{"compound": "YOBiS2", "space_group": "P4/nmm, no. 129", "method": "MACE-MPA-0+D3(BJ) (machine-learned potential)", "bulk elastic modulus [GPa]": 76}
{"compound": "aluminum phosphate", "space_group": "I-4, no. 82", "system": "-2.25% biaxial strain parallel to (001)", "method": "MACE-MPA-0 (machine-learned potential)", "remark": "without LO-TO splitting", "highest-frequency Γ mode without LO–TO splitting [cm^-1]": 1073}
{"compound": "Li4NiPdAs4", "space_group": "C2/m, no. 12", "method": "PET-OMat-S (machine-learned potential)", "shear modulus (VRH average) [GPa]": 21.18, "VRH-averaged elastic modulus E [GPa]": 55.23, "Poisson's ratio (Voigt–Reuss–Hill average)": 0.304, "longitudinal sound velocity v_l (polycrystalline) [km s⁻¹]": 4.030, "v_t (polycrystal) [km s⁻¹]": 2.140, "Debye temperature Θ_D from the average sound velocity [K]": 273.3}
{"compound": "YLuTa2O8", "space_group": "C2, no. 5", "method": "MACE-MPA-0 (machine-learned potential)", "mean atomic volume [Å³ per atom]": 12.3}
{"compound": "Hf2N2ClBr", "system": "sheet", "method": "r²SCAN+rVV10", "remark": "doubtful", "ionization energy [eV]": 6.63}
{"compound": "Sn2ZrSiO6", "space_group": "Amm2, no. 38", "method": "DFT-PBE", "E_f [eV per atom]": -2.23}
{"compound": "Hf4Zr2SiGeO16", "space_group": "P-4m2, no. 115", "method": "DFT-r2SCAN", "mean atomic volume [Å³ per atom]": 12.2}
{"compound": "GaInO3", "space_group": "R-3, no. 148", "method": "SevenNet-0 (machine-learned potential)", "lowest optical-branch frequency at the BZ center (negative for an imaginary mode) [cm^-1]": 121.3}
{"compound": "K2Au3", "space_group": "Immm, no. 71", "system": "+3.6% biaxial strain parallel to (001)", "method": "DFT-r2SCAN", "DOS within ~0.2 eV of E_F [states/eV per atom]": 0.196, "strain-induced change in total energy [meV/atom]": 23.90, "average in-plane stress (tensile positive) [GPa]": 3.563}
{"compound": "rubidium tetrafluoroferrate(III)", "space_group": "P4/mmm, no. 123", "system": "+3% biaxial strain parallel to (001)", "method": "SCAN", "calculated band gap [eV]": 2.29}
{"compound": "Nb4CN3", "space_group": "P-3m1, no. 164", "system": "-1.6% biaxial strain parallel to (11-20)", "method": "DFT-PBEsol", "lattice strain Δd/d_0 of the (11-20) planes [%]": 1.050}
{"compound": "lithium iron nitride", "space_group": "Ibam, no. 72", "system": "at p = 4 GPa", "method": "DFT-PBEsol", "net spin moment [Bohr magnetons per atom]": 0.08}